Computed values

Task: estimate the vdW-DF3-opt2 result for Bi<sub>2</sub>Sb<sub>4</sub>SeTe<sub>8</sub> (Cm, monoclinic) ((001) plane strained biaxially by +3.6%) (remark: doubtful: the gap is so narrow that the bands may be crossed or inverted).
Answer: theoretical direct gap E<sub>g</sub>,dir 0.116 eV

Task: estimate the HSE06 hybrid DFT result for Pt<sub>2</sub>TiSSe<sub>5</sub> (P3m1, trigonal) (remark: doubtful).
Answer: theoretical direct gap E<sub>g</sub>,dir 0.629 eV